Computed values

r2SCAN+rVV10 gives PbIn2ThTe4 in P2/m a Pb 6s orbital occupancy per atom of 2.0, an occupied Pb 6s band centre relative to the VBM of -8.14 eV, a Pb 6p orbital occupancy per atom of 1.8, an In 5s orbital occupancy per atom of 1.9, an occupied In 5s band centre relative to the VBM of -3.86 eV and an In 5p orbital occupancy per atom of 1.1.

DFT-r2SCAN predicts that BaLuCuS<sub>3</sub> in Cmcm, No. 63 has a Ba 5p orbital occupancy per atom of 6.0, an occupied Ba 5p band centre relative to the VBM of -12.93 eV, a Lu 5d orbital occupancy per atom of 2.0, a Lu 4f orbital occupancy per atom of 14, an occupied Lu 4f band centre relative to the VBM of -4.53 eV and a Cu 3d orbital occupancy per atom of 9.7.

r2SCAN+rVV10 gives TlPaCl<sub>6</sub> in R-3, No. 148 a Tl 6s orbital occupancy per atom of 2.0, an occupied Tl 6s band centre relative to the VBM of -2.57 eV, a Tl 6p orbital occupancy per atom of 0.6, a Pa 6d orbital occupancy per atom of 2.5, a Pa 5f orbital occupancy per atom of 1.6 and an occupied Pa 5f band centre relative to the VBM of -1.38 eV.

DFT-r2SCAN gives YNiSn<sub>2</sub> in Immm, No. 71 a Sn 5p orbital occupancy per atom of 2.9 and a normalized first moment of the occupied Sn 5p projected density of states about E<sub>F</sub> of -3.25 eV.

DFT-r2SCAN gives Ba<sub>2</sub>O(SO<sub>4</sub>) in C2/m, No. 12 a Ba 5p orbital occupancy per atom of 5.9, an occupied Ba 5p band centre relative to the VBM of -11.17 eV, a S 3p orbital occupancy per atom of 1.2, an occupied S 3p band centre relative to the VBM of -7.65 eV, an O 2p orbital occupancy per atom of 5.1 and an occupied O 2p band centre relative to the VBM of -3.70 eV.

DFT-r2SCAN predicts that TiPd<sub>15</sub>Sn<sub>4</sub> in P4/mmm, No. 123 has a Sn 5p orbital occupancy per atom of 2.4 and a normalized first moment of the occupied Sn 5p projected density of states about E<sub>F</sub> of -4.39 eV.

r2SCAN+U+rVV10 predicts that Cs<sub>5</sub>CrCl<sub>8</sub> in Cmmm, No. 65 has a Cs 5p orbital occupancy per atom of 6.0, an occupied Cs 5p band centre relative to the VBM of -6.21 eV, a Cr 3d orbital occupancy per atom of 4.4, an occupied Cr 3d band centre relative to the VBM of -1.68 eV, a Cl 3p orbital occupancy per atom of 5.7 and an occupied Cl 3p band centre relative to the VBM of -0.96 eV.

DFT-r2SCAN gives Sc<sub>4</sub>Ni<sub>2</sub>Zn<sub>5</sub> in P2/m, No. 10 a Sc 3d orbital occupancy per atom of 2.1, a normalized first moment of the occupied Sc 3d projected density of states about E<sub>F</sub> of -1.81 eV, a Ni 3d orbital occupancy per atom of 8.9, a normalized first moment of the occupied Ni 3d projected density of states about E<sub>F</sub> of -2.18 eV, a Zn 3d orbital occupancy per atom of 10 and a normalized first moment of the occupied Zn 3d projected density of states about E<sub>F</sub> of -7.32 eV.

DFT-r2SCAN gives PaGe<sub>3</sub> in Pm-3m, No. 221 a Pa 6d orbital occupancy per atom of 3.2, a normalized first moment of the occupied Pa 6d projected density of states about E<sub>F</sub> of -4.27 eV, a Pa 5f orbital occupancy per atom of 1.9, a normalized first moment of the occupied Pa 5f projected density of states about E<sub>F</sub> of -1.04 eV, a Ge 4s orbital occupancy per atom of 1.3 and a normalized first moment of the occupied Ge 4s projected density of states about E<sub>F</sub> of -8.19 eV.

r2SCAN+rVV10 predicts that Cs<sub>3</sub>Sc<sub>2</sub>NpSe<sub>6</sub> in C2/m, No. 12 has a Se 4p orbital occupancy per atom of 4.9 and an occupied Se 4p band centre relative to the VBM of -2.67 eV.

DFT-r2SCAN predicts that ScGa2Ge in P4/mmm has a Ge 4s orbital occupancy per atom of 1.4, a normalized first moment of the occupied Ge 4s projected density of states about E<sub>F</sub> of -8.33 eV, a Ge 4p orbital occupancy per atom of 2.6 and a normalized first moment of the occupied Ge 4p projected density of states about E<sub>F</sub> of -3.68 eV.

r2SCAN+rVV10 gives SrEuH<sub>2</sub>I<sub>2</sub> in P4mm, No. 99 a Eu 5d orbital occupancy per atom of 1.4, a Eu 4f orbital occupancy per atom of 7.0, an occupied Eu 4f band centre relative to the VBM of -0.07 eV, a H 1s orbital occupancy per atom of 1.4, an occupied H 1s band centre relative to the VBM of -4.03 eV and an I 5p orbital occupancy per atom of 5.5.

r2SCAN+U gives Mn<sub>2</sub>GaO<sub>4</sub> in P4<sub>1</sub>22, No. 91 an O 2p orbital occupancy per atom of 5.1 and an occupied O 2p band centre relative to the VBM of -3.74 eV.

DFT-r2SCAN predicts that Ba<sub>2</sub>Pd<sub>4</sub>CuSn<sub>3</sub> in P-4m2, No. 115 has a Sn 5s orbital occupancy per atom of 1.6, a normalized first moment of the occupied Sn 5s projected density of states about E<sub>F</sub> of -7.40 eV, a Sn 5p orbital occupancy per atom of 3.0 and a normalized first moment of the occupied Sn 5p projected density of states about E<sub>F</sub> of -2.55 eV.

DFT-r2SCAN predicts that La<sub>5</sub>Ni<sub>5</sub>Zn<sub>2</sub> in C2/m, No. 12 has a Zn 3d orbital occupancy per atom of 9.9 and a normalized first moment of the occupied Zn 3d projected density of states about E<sub>F</sub> of -7.39 eV.

r2SCAN+rVV10 gives Nb2NiSe4S2 in C2/m a Ni 3d orbital occupancy per atom of 8.7, a normalized first moment of the occupied Ni 3d projected density of states about E<sub>F</sub> of -1.95 eV, a Nb 4d orbital occupancy per atom of 3.9, a Se 4p orbital occupancy per atom of 4.3, a normalized first moment of the occupied Se 4p projected density of states about E<sub>F</sub> of -3.32 eV and a S 3p orbital occupancy per atom of 4.4.

DFT-r2SCAN predicts that Ra<sub>2</sub>AlCmO<sub>5</sub> in P2<sub>1</sub>/m, No. 11 has an Al 3p orbital occupancy per atom of 0.8, an occupied Al 3p band centre relative to the VBM of -3.68 eV, a Cm 6d electron count per atom (filled states) of 1.4, a centroid of the occupied Cm 6d PDOS (VBM set to zero) of -3.30 eV, a Cm 5f electron count per atom (filled states) of 7.2 and a centroid of the occupied Cm 5f PDOS (VBM set to zero) of -0.90 eV.

DFT-r2SCAN predicts that Mg<sub>5</sub>InSn<sub>4</sub> in P4/mmm, No. 123 has an In 5s orbital occupancy per atom of 1.6, a normalized first moment of the occupied In 5s projected density of states about E<sub>F</sub> of -5.27 eV, an In 5p orbital occupancy per atom of 2.7, a normalized first moment of the occupied In 5p projected density of states about E<sub>F</sub> of -3.04 eV, a Sn 5s orbital occupancy per atom of 1.8 and a normalized first moment of the occupied Sn 5s projected density of states about E<sub>F</sub> of -7.10 eV.

DFT-r2SCAN gives La<sub>3</sub>ZrZn<sub>4</sub> in P4/mmm, No. 123 a Zn 3d orbital occupancy per atom of 9.9 and a normalized first moment of the occupied Zn 3d projected density of states about E<sub>F</sub> of -7.24 eV.

DFT-r2SCAN gives Cu3AgZn2 in C2/m a Cu 3d orbital occupancy per atom of 9.8, a normalized first moment of the occupied Cu 3d projected density of states about E<sub>F</sub> of -3.11 eV, an Ag 4d orbital occupancy per atom of 9.8, a normalized first moment of the occupied Ag 4d projected density of states about E<sub>F</sub> of -5.53 eV, a Zn 3d orbital occupancy per atom of 10 and a normalized first moment of the occupied Zn 3d projected density of states about E<sub>F</sub> of -7.76 eV.

DFT-r2SCAN predicts that Heusler Ni2MnGe in Fm-3m has a Ge 4p orbital occupancy per atom of 3.4 and a normalized first moment of the occupied Ge 4p projected density of states about E<sub>F</sub> of -4.75 eV.

DFT-r2SCAN gives TiVCoAl in F-43m, No. 216 an Al 3p orbital occupancy per atom of 2.7 and an occupied Al 3p band centre relative to the VBM of -2.92 eV.

DFT-r2SCAN gives EuAl<sub>2</sub>As<sub>2</sub>O<sub>7</sub> in R32, No. 155 an As 4s orbital occupancy per atom of 1.3, an occupied As 4s band centre relative to the VBM of -10.50 eV, an As 4p orbital occupancy per atom of 1.7, an occupied As 4p band centre relative to the VBM of -7.37 eV, an O 2p orbital occupancy per atom of 4.8 and an occupied O 2p band centre relative to the VBM of -6.55 eV.

r2SCAN+U gives SrCa5Mn4Ga2O16 in Pm a Mn 3d orbital occupancy per atom of 4.9, a normalized first moment of the occupied Mn 3d projected density of states about E<sub>F</sub> of -4.46 eV, a Ga 4s orbital occupancy per atom of 0.5, a normalized first moment of the occupied Ga 4s projected density of states about E<sub>F</sub> of -7.07 eV, a Ga 4p orbital occupancy per atom of 0.8 and a normalized first moment of the occupied Ga 4p projected density of states about E<sub>F</sub> of -4.79 eV.

r2SCAN+rVV10 predicts that La<sub>3</sub>YSb<sub>3</sub> in C2, No. 5 has a La 5d orbital occupancy per atom of 2.2, a normalized first moment of the occupied La 5d projected density of states about E<sub>F</sub> of -2.12 eV, a La 4f orbital occupancy per atom of 0.2, a normalized first moment of the occupied La 4f projected density of states about E<sub>F</sub> of -1.74 eV, an Y 4d orbital occupancy per atom of 2.0 and a normalized first moment of the occupied Y 4d projected density of states about E<sub>F</sub> of -2.13 eV.

r2SCAN+rVV10 gives C11H9Cl2N3O4 in P-1 a C 2p orbital occupancy per atom of 2.4, an occupied C 2p band centre relative to the VBM of -5.85 eV, a H 1s orbital occupancy per atom of 0.6, an occupied H 1s band centre relative to the VBM of -7.29 eV, an O 2p orbital occupancy per atom of 4.6 and an occupied O 2p band centre relative to the VBM of -4.22 eV.

DFT-r2SCAN predicts that half-Heusler HfIrBi has a Hf 5d orbital occupancy per atom of 2.9, a normalized first moment of the occupied Hf 5d projected density of states about E<sub>F</sub> of -2.43 eV, an Ir 5d orbital occupancy per atom of 8.1, a normalized first moment of the occupied Ir 5d projected density of states about E<sub>F</sub> of -2.90 eV, a Bi 6s orbital occupancy per atom of 1.6 and a normalized first moment of the occupied Bi 6s projected density of states about E<sub>F</sub> of -11.78 eV.

DFT-r2SCAN predicts that LaPd<sub>3</sub>Al<sub>2</sub> in Cmcm, No. 63 has an Al 3p orbital occupancy per atom of 2.2 and a normalized first moment of the occupied Al 3p projected density of states about E<sub>F</sub> of -3.24 eV.

DFT-r2SCAN predicts that YPdGa in P-6m2, No. 187 has a Ga 4p orbital occupancy per atom of 2.4 and a normalized first moment of the occupied Ga 4p projected density of states about E<sub>F</sub> of -2.20 eV.

DFT-r2SCAN predicts that Pt<sub>4</sub>Zn<sub>3</sub>In in I4/mmm, No. 139 has a Pt 5d orbital occupancy per atom of 9.2, a normalized first moment of the occupied Pt 5d projected density of states about E<sub>F</sub> of -3.58 eV, a Zn 3d orbital occupancy per atom of 10, a normalized first moment of the occupied Zn 3d projected density of states about E<sub>F</sub> of -7.64 eV, an In 5s orbital occupancy per atom of 1.2 and a normalized first moment of the occupied In 5s projected density of states about E<sub>F</sub> of -7.12 eV.

DFT-r2SCAN predicts that Sr<sub>3</sub>MoO<sub>6</sub> in C2/m, No. 12 has a Mo 4d orbital occupancy per atom of 3.3, an occupied Mo 4d band centre relative to the VBM of -3.91 eV, an O 2p orbital occupancy per atom of 5.1 and an occupied O 2p band centre relative to the VBM of -1.72 eV.

DFT-r2SCAN gives ScFeRu<sub>2</sub>C in P4/mmm, No. 123 a Sc 3d orbital occupancy per atom of 1.8, a normalized first moment of the occupied Sc 3d projected density of states about E<sub>F</sub> of -2.50 eV, a Fe 3d orbital occupancy per atom of 6.5, a normalized first moment of the occupied Fe 3d projected density of states about E<sub>F</sub> of -3.15 eV, a Ru 4d orbital occupancy per atom of 7.2 and a normalized first moment of the occupied Ru 4d projected density of states about E<sub>F</sub> of -2.62 eV.